DFT results

| formula | space group | system | measured | theory | remark | work function [eV] |
|---|---|---|---|---|---|---|
| Cu2 La1 Si2(100) | I4/mmm | 6.2 Å thick film | - | PBEsol | - | 3.93 |
| C1 Ge2 Si3(100) | I-4m2 | 7.2 Å thick film | - | PBE | - | 4.64 |
| C3 Nb2 Ta1(010) | Immm | 8.9 Å thick film | - | PBEsol | - | 3.63 |
| fcc Pd(110) | - | 5.5 Å thick film | work function = 5.2 eV (single crystal, (110) face, photoemission) | vdW-DF-C09 | - | 5.03 |
| PdNiGe2 | Pmn21 | (010) surface, 5.6 Å film | - | optB86b-vdW | - | 4.67 |
| Cu2 Sb1 | - | (001)-oriented film, around 12 Å in thickness | - | PBE | - | 4.53 |
| NbP | I41md | (110) surface, 7.0 Å film | - | PBEsol | - | 4.00 |
| B1 CdTe(110) | - | 12.9 Å thick film | CdTe (F-43m): work function = 5.5 eV (approximate, p-type) | PBE | - | 4.90 |
| Nb1 Si6 Ta2(001) | C222 | 19.7 Å thick film | - | PBE | - | 4.16 |
| ordered CoGe0.5Si0.5(100) | P2_1 | 17.9 Å thick film | - | LDA | - | 4.81 |
| D0a Cu3Al(100) | - | 6.3 Å thick film | - | LDA | - | 5.02 |
| Pt2 S2 Se1 Te1 | P3m1 | 2D slab, 3 layers thick | - | PBE | doubtful | 5.73 |
| C4 Si1(10-11) | R-3m | 7.1 Å thick film | - | LDA | - | 5.77 |
| alpha-AgF2 | - | 2D slab, 1-layer | - | PBE+D3(BJ) | - | 7.07 |
| TiSi | Cmmm | (010) surface, 6.1 Å film | - | LDA | - | 3.88 |
| Bi3 Se4 | R-3m | 2D slab, 2 layers thick | - | LDA | - | 4.87 |
| IrCu2Al3 | Cmmm | (010) surface, 12.5 Å film | - | optB88-vdW | - | 4.75 |
| Ca1 N1 Sr1(110) | P2/m | 9.5 Å thick film | - | PBEsol | - | 2.27 |
| C1 Ge1 Pb2(11-20) | R3m | 8.2 Å thick film | - | LDA | - | 4.10 |
| TaSe2 | - | As substituting for Se in a sheet, 1 in 24 | - | r2SCAN | - | 5.52 |
| Mo4 Nb3(110) | C2/m | 9.2 Å thick film | - | PBEsol | - | 3.85 |
| Ga8 Pt1 Zn1 | - | (010)-oriented film, with a thickness of about 12 Å, orientation given in the ordered crystal's own axes | - | PW91 | - | 4.06 |
| Al2 Co1 Ir1(110) | P4/mmm | 4.1 Å thick film | - | PBEsol | - | 4.87 |
| Se8 Ta1 Zr3 | P2/m | 2D slab, 2 layers thick | - | optB86b-vdW | - | 5.23 |